First-principles data

Calculations on MoSc in P4/nmm with r²SCAN yield a reflectance trough wavelength of 440 nm and a reflectance R(λ_dip) of 49 %.